First-principles data

Calculations on TiGeO4 (Cmmm) (under uniaxial strain of +1.5% in the [001] direction) with BLYP yield a V/N of 10.8 A^3/atom.
Calculations on Cd2ZnSeTe2 (I-4m2) with r²SCAN yield a V/N of 30.8 A^3/atom.
Calculations on ordered ZrW0.5Mo0.5 (P4mm) with r²SCAN yield a V/N of 19.0 A^3/atom.
With r²SCAN+D3(BJ)-ATM, we obtain for Zr5Mo (C2/m) (-1.2% equibiaxial strain in (001)) a V/N of 21.3 A^3/atom.
Calculations on SnGe3RuP4 (P1) with r²SCAN yield a V/N of 19.1 A^3/atom.
With HSE06, we obtain for ordered V2Si0.5Sn0.5C (P-6m2) a V/N of 12.0 A^3/atom.
With HISS, we obtain for Sr2TiPbO6 (C2/m) a V/N of 12.9 A^3/atom.
Calculations on CdHg3Zn4Se8 (P3m1) with PET-OMat-S+D3(BJ) (machine-learned potential) yield a V/N of 25.9 A^3/atom.
Calculations on LiCu3TiTe4 (P-43m) with PET-MAD-S 1.6 (machine-learned potential) yield a V/N of 25.1 A^3/atom.
With r²SCAN, we obtain for Cd6S2SeTe3 (P3m1) a V/N of 30.7 A^3/atom.
Calculations on Zn2GaNO2 (Cmc2_1) with r²SCAN yield a V/N of 11.7 A^3/atom.
Calculations on YScCuAg (F-43m) with rSCAN yield a V/N of 20.5 A^3/atom.
Calculations on NaSc2BiO6 (R3) with PBEsol yield a V/N of 12.7 A^3/atom.
Calculations on Cd3ZnSe4 (R3m) with r²SCAN yield a V/N of 27.3 A^3/atom.
With r²SCAN, we obtain for BaPtAu4 (Cmmm) a V/N of 21.5 A^3/atom.
Calculations on In3GaN4 (P-43m) with PBEsol yield a V/N of 14.4 A^3/atom.